HSE06 on r²SCAN geometries predicts that an O atom (bonded to 3 Ga; to 4 Ga without the defect; 3.52 Å from the defect) at interstitial H (charge +1; as a hydroxyl; nearest metals Ga at 2.3 Å, Ga at 2.4 Å, Ga at 2.6 Å, Zn at 2.6 Å and Ga at 3.1 Å) in a-Ga-Zn-O (cation ratio Ga:Zn = 5:1) (remark: such values missed their lab check; a learned potential made the glass; the sign means little, as η is near 1) has a ¹⁷O quadrupole coupling C_Q (eQV_zz/h) of 4.36 MHz.

r²SCAN predicts that an O atom (bonded to 3 In and 1 Zn; 2.40 Å from the defect) at interstitial H (charge +1; as a hydroxyl; nearest metals In at 2.6 Å, In at 2.7 Å, In at 2.7 Å, In at 2.8 Å and In at 2.9 Å) in a-In-Zn-O (cation ratio In:Zn = 1:1) (remark: such values missed their lab check; a learned potential made the glass) has a ¹⁷O quadrupole coupling C_Q (eQV_zz/h) of -1.97 MHz and an electric-field-gradient (EFG) asymmetry η of 0.65.

r²SCAN gives an O atom (bonded to 1 Ga and 3 Zn at 1.92 to 2.26 Å) in amorphous Ga-Zn oxide (Ga:Zn = 1:5) (defect-free, quenched sample 6) (remark: such values missed their lab check; a learned potential made the glass) a ¹⁷O quadrupole coupling C_Q (eQV_zz/h) of 5.68 MHz and an electric-field-gradient (EFG) asymmetry η of 0.37.

LAK on r²SCAN geometries gives an O atom (bonded to 1 In, 2 Ga and 1 Zn; 3.74 Å from the defect) at interstitial H (charge +1; as a hydroxyl; nearest metals Ga at 2.5 Å, In at 2.6 Å, In at 2.6 Å, In at 2.8 Å and Zn at 3.2 Å) in amorphous indium gallium zinc oxide with an atomic ratio of In:Ga:Zn = 2:3:1 (remark: such values missed their lab check; a learned potential made the glass; includes a lasting rearrangement of the glass) a ¹⁷O quadrupole coupling C_Q (eQV_zz/h) of -1.35 MHz.

HSE06 on r²SCAN geometries gives an O atom (bonded to 4 Zn at 2.00 to 2.15 Å) in a-In-Zn-O (cation ratio In:Zn = 1:3) (defect-free, quenched sample 7) (remark: such values missed their lab check; a learned potential made the glass) a ¹⁷O quadrupole coupling C_Q (eQV_zz/h) of -2.03 MHz.

LAK on r²SCAN geometries predicts that an O atom (bonded to 2 In, 1 Ga and 1 Zn; 3.43 Å from the defect) at an O vacancy (charge 0; the missing O was bonded to 2 In and 1 Ga; nearest metals In at 1.3 Å, In at 1.8 Å, Ga at 2.9 Å, Zn at 3.3 Å and Zn at 3.5 Å) in amorphous indium gallium zinc oxide with an atomic ratio of In:Ga:Zn = 1:3:2 (remark: such values missed their lab check; a learned potential made the glass) has a ¹⁷O quadrupole coupling C_Q (eQV_zz/h) of -2.59 MHz.

HSE06 on r²SCAN geometries gives an O atom (bonded to 1 In and 2 Ga at 1.83 to 2.10 Å) in a-In-Ga-O (cation ratio In:Ga = 1:5) (defect-free, quenched sample 4) (remark: such values missed their lab check; a learned potential made the glass) a ¹⁷O quadrupole coupling C_Q (eQV_zz/h) of 5.92 MHz.

HSE06 on r²SCAN geometries gives an O atom (of a hydroxyl; neighbours Zn at 1.97 Å (which has 4 O), Zn at 2.07 Å (4 O), In at 2.34 Å (6 O); H at 0.993 Å; 0.99 Å from the defect) at interstitial H (charge +1; as a hydroxyl; nearest metals Zn at 2.3 Å, Zn at 2.4 Å, Zn at 2.5 Å, Zn at 2.6 Å and In at 2.8 Å) in amorphous In-Ga-Zn oxide (In:Ga:Zn = 1:3:6) (remark: such values missed their lab check; a learned potential made the glass; includes a lasting rearrangement of the glass) a ¹⁷O quadrupole coupling C_Q (eQV_zz/h) of -4.16 MHz and an electric-field-gradient (EFG) asymmetry η of 0.35.

HSE06 on r²SCAN geometries predicts that an O atom (bonded to 3 In and 1 Ga; 3.94 Å from the defect) at an O vacancy (charge +2; the missing O was bonded to 3 In and 1 Ga; nearest metals In at 2.0 Å, In at 2.1 Å, Ga at 2.3 Å, In at 2.5 Å and Ga at 3.3 Å) in a-In-Ga-O (cation ratio In:Ga = 1:1) (remark: such values missed their lab check; a learned potential made the glass) has a ¹⁷O quadrupole coupling C_Q (eQV_zz/h) of -2.71 MHz.

LAK on r²SCAN geometries gives an O atom (bonded to 1 In and 2 Ga; 2.22 Å from the defect) at an O vacancy holding one H (charge -1; as H on metal; the missing O was bonded to 2 In and 2 Ga; nearest metals In at 1.8 Å, Ga at 2.0 Å, In at 2.1 Å, Ga at 2.5 Å and Ga at 3.7 Å) in amorphous In-Ga oxide (In:Ga = 1:2) (remark: such values missed their lab check; a learned potential made the glass; metals trap two of the electrons, and in HSE06 such forms are almost never as stable as charge +1) a ¹⁷O quadrupole coupling C_Q (eQV_zz/h) of 5.08 MHz.

LAK on r²SCAN geometries gives an O atom (bonded to 1 In, 1 Ga and 1 Zn; 2.24 Å from the defect) at an O vacancy (charge +2; the missing O was bonded to 1 In, 1 Ga and 1 Zn; nearest metals In at 2.1 Å, Ga at 2.4 Å, Zn at 2.7 Å, Ga at 3.6 Å and Ga at 3.7 Å) in a-InGaZnO4 cooled at a rate of 3 × 10¹² K/s (remark: such values missed their lab check; a learned potential made the glass; includes a lasting rearrangement of the glass) a ¹⁷O quadrupole coupling C_Q (eQV_zz/h) of 4.97 MHz.

r²SCAN gives an O atom (bonded to 3 Ga; 3.05 Å from the defect) at interstitial H (charge -1; as a hydroxyl; nearest metals Ga at 2.4 Å, Ga at 2.5 Å, Ga at 2.7 Å, Ga at 2.7 Å and Ga at 2.8 Å) in a-Ga2O3 (remark: such values missed their lab check; a learned potential made the glass; metals trap two of the electrons) a ¹⁷O quadrupole coupling C_Q (eQV_zz/h) of 5.86 MHz and an electric-field-gradient (EFG) asymmetry η of 0.37.

r²SCAN gives an O atom (bonded to 4 In at 2.07 to 2.36 Å) in amorphous In-Zn oxide (In:Zn = 5:1) (defect-free, quenched sample 4) (remark: such values missed their lab check; a learned potential made the glass) a ¹⁷O quadrupole coupling C_Q (eQV_zz/h) of 1.93 MHz and an electric-field-gradient (EFG) asymmetry η of 0.73.

LAK on r²SCAN geometries gives an O atom (bonded to 1 Ga and 3 Zn; to 1 Ga and 2 Zn without the defect; 3.47 Å from the defect) at interstitial H (charge -1; as a hydroxyl; nearest metals Ga at 2.4 Å, Ga at 2.5 Å, Zn at 2.8 Å, Ga at 2.8 Å and Zn at 3.3 Å) in amorphous Ga-Zn oxide (Ga:Zn = 1:2) (remark: such values missed their lab check; a learned potential made the glass; it may ionize in a larger cell; metals trap two of the electrons, and in HSE06 such forms are almost never as stable as charge +1; includes a lasting rearrangement of the glass) a ¹⁷O quadrupole coupling C_Q (eQV_zz/h) of -1.84 MHz.

HSE06 on r²SCAN geometries predicts that an O atom (neighbours Zn at 1.86 Å (which has 3 O), In at 2.12 Å (4 O), In at 2.15 Å (6 O); 2.6 Å from the defect) at an O vacancy with one H 2.6 Å away (charge -1; as H on metal; the missing O was bonded to 3 In; the metals nearest to the vacant site are In at 1.9 Å, In at 2.2 Å, In at 2.3 Å, In at 2.9 Å and Zn at 3.2 Å) in amorphous indium gallium zinc oxide with an atomic ratio of In:Ga:Zn = 10:1:1 (remark: such values missed their lab check; a learned potential made the glass; it may ionize in a larger cell; metals trap two of the electrons, and in HSE06 such forms are almost never as stable as charge +1) has a ¹⁷O quadrupole coupling C_Q (eQV_zz/h) of 5.71 MHz and an electric-field-gradient (EFG) asymmetry η of 0.25.

r²SCAN gives an O atom (bonded to 2 Ga and 1 Zn at 1.84 to 1.96 Å) in amorphous In-Ga-Zn oxide (In:Ga:Zn = 1:4:1) (defect-free, quenched sample 3) (remark: such values missed their lab check; a learned potential made the glass) a ¹⁷O quadrupole coupling C_Q (eQV_zz/h) of 5.52 MHz and an electric-field-gradient (EFG) asymmetry η of 0.60.